DFT results

Fe4Co3Ni (Cmmm, #65) (+1.5% [100]/[010] shear strain) was studied in EAM (force field), where its E_strained − E_unstrained equals 0.982 meV/atom and its stress in shear equals 1.839 GPa.
Within AM05, h-scandium(III) nitride (ε_[0001] = -1%, uniaxial) (remark: doubtful: it includes the strain energy of another functional's geometry) is found to have an E_strained − E_unstrained of 2.047 meV/atom.
Within GFN1-xTB (tight binding), In2Ga3AlN6 (Pm) (-0.75% biaxial strain in the (001) plane) is found to have an E_strained − E_unstrained of 0.862 meV/atom and an avg. in-plane stress (+ = tension) of -1.310 GPa.
FeNiTe2 (P-3m1, #164) (biaxially strained by -3% in the (10-10) plane) was studied in MACE-MPA-0 (machine-learned potential), where its E_strained − E_unstrained equals 13.02 meV/atom and its avg. in-plane stress (+ = tension) equals -3.992 GPa.
ZrTa7C8 (I4/mmm, #139) (biaxially strained by -2.4% in the (001) plane) was studied in MACE-MPA-0 (machine-learned potential), where its E_strained − E_unstrained equals 35.97 meV/atom and its avg. in-plane stress (+ = tension) equals -22.25 GPa.
Within SevenNet-l3i5 (machine-learned potential), antiperovskite Ca3SnO (Pm-3m, #221) (+4.5% [001]/[110] shear strain) is found to have an E_strained − E_unstrained of 5.141 meV/atom and a stress in shear of 1.610 GPa.
Within AM05, HfSnO4 (Cmmm, #65) (biaxially strained by -0.8% in the (100) plane) is found to have an E_strained − E_unstrained of 2.616 meV/atom and an avg. in-plane stress (+ = tension) of -4.297 GPa.
Ti5AlI2 (I4/mmm, #139) (ε_[001] = -1%, uniaxial) was studied in PBE+D3(BJ), where its E_strained − E_unstrained equals 0.482 meV/atom and its uniaxial stress (+ tensile, − compressive) equals -0.490 GPa.